Compound; Symmetry; System; Functional; Remark; Mean electron effective mass [electron masses]
AgBC4PN3; R3m; -; HSE06 hybrid DFT; -; 3.25
orthorhombic GeS; Pnma; -; DFT-LDA; doubtful: it relaxed to a cell whose proportions differ from the given one's by over 8%; 0.19
AlRbS2; Immm; -; DFT-LDA; doubtful; 0.30
C20H16Br2; P-1; biaxially strained by +1.5% in the (001) plane, cell otherwise fixed; r2SCAN+rVV10; doubtful; 1.59
Sn2La2O7; Fd-3m; uniaxial strain ε = -3% along [001]; DFT (PBEsol); -; 0.35
AuCs3Ge4; Pmmn; -; DFT (PBEsol); -; 0.92
Au2SrGeS2Se2; P1; -; r2SCAN meta-GGA; -; 0.37
chalcopyrite GaCuTe2; -; uniaxial strain ε = -1.5% along [100]; optB88-vdW; -; 0.04